Computed values

formula  symmetry  system  method  remark  result
amorphous Si4O5N2 network  -  reaction Si-N + HF → Si-F + H-N of one molecule with one Si-N bond, at one 1.71 Å bond picked as typical, with the attacked Si bonded to 1 O and 3 N, and the leaving N to 3 Si at angles of 113° and 119° to the bond, at the transition state  r2SCAN+rVV10  a learned potential made the glass; the attacked bond doesn't fully break  imaginary wavenumber with the rest of the glass held still 830 cm-1; distance from the attacked Si to the leaving N 1.81 Å; distance from the attacked Si to the molecule's F 2.08 Å; distance from the molecule's F to the transferred H 1.24 Å; distance from the leaving N to the transferred H 1.22 Å
Mo adatom on Ta(2 ML)/Mo(110), pseudomorphic  -  -  r2SCAN+rVV10  not checked against measurements; the added element's arrangement is assumed  hopping diffusion barrier in the easiest direction 0.456 eV
zinc blende GaN doped with 12.5% Sc on the cation sites  -  fully relaxed Ga42Sc6N48 supercell, one special quasi-random structure  LDA  -  lattice constant a 4.500 Å
one Pd atom on free-standing graphene with a single C vacancy, at 2% biaxial tension  -  where it lands  r2SCAN+rVV10  -  Bader charge of Pd 0.42 e; Hirshfeld moment of Pd 0.00 μB; net spin moment 0 μB; shortest Pd-C distance 1.93 Å
ligand-exchange pathway from SiH2I2 + AlCl3 to SiHClI2 + AlHCl2 in the gas phase  -  -  PBE0-D3(BJ)//ωB97X-D3(BJ)  not checked against measurements  reaction enthalpy at 298 K 56.0 kJ/mol
interstitial H in amorphous In-Ga-Zn oxide (In:Ga:Zn = 1:2:1)  -  171-atom sample no. 8  HISS  a learned potential made the glass; the activation energy is too high, to judge by measurements; the highest saddle's energy is only estimated  long-range migration barrier from the deepest site (charge +1) 1.76 eV
the gas-phase dissociative ionization e⁻ + (CF3)2CO → CF3C(O)CF2 + F⁺ + 2 e⁻  -  parent molecule: hexafluoroacetone  ωB97M-V//ωB97X-D3(BJ)  -  thermochemical threshold energy at 0 K 22.14 eV
Ru(0001), with a quarter layer of O in hcp hollows (2×2)  -  C atom (bonded to 3 H and N; 1.9 Å above the adsorbate-free surface's top heavy atom; one of 7 alike) of intact adsorbed Sn(NMe2)4, coverage 0.99 per nm²  PBEsol ΔSCF on r2SCAN+rVV10 geometries  not checked against measurements; at best metastable, as a reacted form is lower; a bond of the surface opens  core-level C 1s binding-energy shift (relative to C bonded to 3 H and N in gaseous Sn(NMe2)4, after adding the adsorbate-free surface's work function) -1.22 eV
In-Ga-Zn oxide (amorphous, 1:3:2 metal atomic ratio)  -  In atom (bonded to 5 O and 1 H; to 6 O without the defect; 1.81 Å from the defect) at interstitial H (charge -1; as H on metal; nearest metals Zn at 1.7 Å, In at 1.8 Å, Ga at 2.8 Å, In at 3.2 Å and Zn at 3.2 Å)  HSE06 on r2SCAN geometries  such values missed their lab check, which had only other elements; a learned potential made the glass; the structure isn't a minimum in HSE06; usually not the lowest form at this charge  quadrupole coupling C_Q of ¹¹⁵In 310 MHz
Cl substituting for Mo at the coincidence interface of tetragonal MoSi2(110) with Ti-terminated TiN(111)  -  one solute atom per 0.71 nm², matched at 4:9 surface cells, rotated by 0.1°, TiN strained by 0.9% and 0.6%  r²SCAN  not checked against measurements; an idealized interface, with no sites tried inside the TiN; the conductor would break within itself first  free-surface segregation energy from a substitutional site in bulk MoSi2 (negative if bound) (solute on the TiN fracture surface) -8.68 eV
one K atom on free-standing graphene with a six-atom hole (one ring) whose 6 rim atoms each carry one F  -  where it lands  r2SCAN+rVV10  -  Bader charge of K 0.95 e; Hirshfeld moment of K 0.00 μB; net spin moment 0 μB; shortest K-F distance 2.47 Å
Ti(N(CH3)2)4 adsorbed on Al-terminated γ-TiAl(110)  -  -  RPBE//rev-vdW-DF2  the same calculation in rev-vdW-DF2 missed its lab check  adsorption energy (negative if bound) 0.43 eV; formation energy (against Ti(s), CH4(g), NH3(g) and H2(g)) 8.16 eV
NaCl-type MgO  -  (001) film at 0% biaxial strain, space group Fm-3m  LDA  not checked against measurements  strain energy relative to the stress-free cell 0.0 meV per formula unit; mean in-plane stress (positive if tensile) 0.0 GPa
bare Cu(111)  -  pyrrole adsorbed, 0.88 nm² cell  RPBE//r2SCAN+rVV10  not checked against measurements  molecular adsorption energy (negative if bound) 0.37 eV
freestanding (111)-oriented Hf0.5Zr0.5O2 thin film 5 cation layers thick, cut from the ferroelectric orthorhombic Pca2_1 phase  -  polar direction c, Hf/Zr/Hf/Zr plane sequence, per 45 Å² cell the positive face gains 1 F⁻ and the negative face has as many O replaced with F  r2SCAN+rVV10  not checked against measurements  polar displacement in the film's middle as a share of the bulk's (along the bulk's direction) 103 %; polar displacement of the cations relative to the anions in the film's middle (in-plane magnitude) 0.240 Å; polar displacement of the cations relative to the anions in the film's middle (toward the positive face) 0.177 Å
amorphous TiO2 with 4.1 OH per nm²  -  HfCl4 adsorbed on a full inhibitor layer of (dimethylamino)trimethylsilane (bound by SiMe3(NMe2) + H* → SiC3H9* + C2H7N; 3.4 per nm²), less one molecule per cell,, 1.46 nm² cell, gas at 10 Pa  transition-state theory on rev-vdW-DF2//r2SCAN+rVV10  not checked against measurements; one patch of a glass that a learned potential made; with estimated vibrations  log10 of the equilibrium fractional coverage by the intact molecule, ignoring reactions (250 °C) -1.5
dissociation of TaO(OH)3⁺ into TaO(OH)2 and OH⁺ in the gas phase  -  -  ωB97M-V//ωB97X-D3(BJ)  not checked against measurements  dissociation energy at 0 K 8.42 eV
Ni2Al3  P-3m1  (0001) slab, outer planes as cut: Al/Ni/Al/Ni at depths of 0.0/1.0/1.7/2.4 Å, axes: 4.0 × 4.0 × 4.9 Å  optB88-vdW//rev-vdW-DF2  not checked against measurements  work function 4.44 eV
HF2⁻-mediated Ga–As bond scission in the GaAs model cluster Ga(OH)2(H2O)-AsH2 in water  -  3 additional explicit water molecules, 1 M etchant, pathway in which the metal first binds the incoming group  ωB97M-V/SMD//B3LYP-D4  this method missed its lab check; the change with temperature is unreliable; the metal has fewer neighbors than in many solids, so may react far more easily than its film; the metal may hold too few waters; ωB97M-V's barriers on metals are below measured ones  Gibbs energy barrier at 80 °C (largest rise from the reactants or any minimum reached first, even off the path) 87.1 kJ/mol; log10 of the Eyring rate per bond in s⁻¹ (80 °C, 1 mol/L of etchant) 0.0
gaseous InHF  -  name: fluorohydridoindium  ωB97X-D3(BJ)  -  In-H distance 1.764 Å; In-F distance 1.971 Å; F-In-H angle 114 degrees
wurtzite AlN  P63mc  As on Al's site, charge -1, spin 1/2, about Cs symmetry, nucleus: Al with 4 N at 1.88 to 1.90 Å, 5.07 Å from the atom with the most spin, mean of 2 alike  DD-PBE0 on HSE06 geometries  this charge is never the stable one; the isotropic part lacks core polarization  isotropic ²⁷Al hyperfine coupling a 10.3 MHz; axial ²⁷Al hyperfine coupling b (A∥ = a + 2b) 0.79 MHz
AlN (wurtzite), Sc content 25% of all cation sites, adjacent basal planes filled in turn by Sc  -  fully relaxed Al36Sc12N48 supercell, single-domain  r2SCAN+rVV10  -  elastic constant C11 336 GPa; elastic constant C12 123 GPa; elastic constant C13 119 GPa; elastic constant C33 311 GPa; elastic constant C44 65 GPa
gaseous BH3(NCMe)  -  NCMe: acetonitrile  PBE0-D3(BJ)  -  B-H distance (centre to ligand) 1.210 Å; B-N distance (centre to ligand) 1.535 Å; intrinsic atomic orbital charge on the central B -0.43 e; Bader charge on the central B 1.84 e
N_O defect in amorphous InGaZnO4 with a low mass density of 4.75 g cm⁻³  -  O site originally coordinated by two Ga (1.84, 2.02 Å), one In (2.25 Å) and one Zn (2.35 Å)  HSE06 (relaxed in HSE06)  a learned potential made the glass; not checked against measurements, and a related check on crystals missed; one site in one model  reaction energy of filling the O vacancy (negative if favourable) (from ½N2, charge 0 when empty and -1 when filled, Fermi level at the conduction band minimum) -0.38 eV